First-principles data

Calculations on La6Sb2AsTe3 (space group C2/m, #12) with r2SCAN yield a density of 6.292 g/cm³, a mean distance to the nearest neighbour of 3.183 Å, a lattice constant a of 14.44 Å, a lattice constant b of 6.468 Å, a lattice constant c of 9.136 Å and a β of the conventional cell of 108.4 °.
With r²SCAN+rVV10, we obtain for ordered PtTe0.25S0.75 (space group Pm, #6) a density of 10.29 g/cm³, a mean distance to the nearest neighbour of 2.352 Å, a lattice constant a of 6.574 Å, a lattice constant b of 3.643 Å, a lattice constant c of 7.141 Å and a β of the conventional cell of 108.6 °.